Computed values

HSE06-D3(BJ)//r2SCAN+rVV10 gives the reaction SbH3(g) → SbH2* + H* (dissociative adsorption; SbH2 goes to the In atom and H to the P atom) at two bonded surface atoms (bare In and bare P) on clean (110) surface of InP (1.47 nm² cell) (remark: its k-points omit Γ, so the gap may be too wide) a theoretical thin-slab band gap including surface states before the reaction of 2.37 eV, an E_HOMO (slab, vs. vacuum, before reaction) of -5.83 eV, an E_LUMO of the slab vs. vacuum (before the step) of -3.46 eV, a theoretical band gap of the thin slab at the transition state (surface states included) of 2.35 eV and a theoretical E_LUMO − E_HOMO of the thin slab with the products on the surface (surface states counted) of 2.41 eV.
r2SCAN-D4//ωB97X-D3(BJ) gives TaI5 + HBr → TaBrI4 + HI (gas-phase protonolysis) (remark: the same calculation in ωB97M-V missed its lab check on activation energies) a singlet TS enthalpy relative to isolated reactants (T = 298 K) of 2.5 kJ mol⁻¹.
HSE06 hybrid DFT gives Sn on the Sb site in ordered AlSb0.5As0.5 (space group P-4m2) (an ordered alloy) (remark: not converged with the cell's size; spin-orbit coupling matters here, and is left out; a charge may not be stable; not checked against measurements) a (+/0) donor level above the valence band of 0.08 eV and a (+/0) donor level below the conduction band of 1.27 eV.
r2SCAN+rVV10 predicts that a surface N atom (bonded to 3 Si; 2.0 Å below the adsorbate-free surface's top heavy atom; one of 2 alike) beside intact adsorbed BCl3 on clean β-Si3N4(10-10) surface (coverage 0.76 per nm²) (remark: at best metastable, as a reacted form is lower; a bond of the surface opens) has a minimum bond distance r_min(N–Si) of 1.75 Å and a d_max(N–Si) of 1.77 Å.